Computed values

Calculations on Ti<sub>6</sub>Ru<sub>7</sub>Be (10-11) in R-3 with r²SCAN yield a vacuum work function of 4.0 eV. Calculations on Y<sub>2</sub>CdGa<sub>3</sub>Ge (112) in P2<sub>1</sub>/m with r²SCAN yield a vacuum work function of 4.1 eV.